Q: What does HSE06 give for Al5As3In3Sb5 (space group #160) (on the lattice of Ga3Al5As3Sb5)?
A: The calculated energy gap is 0.58 eV.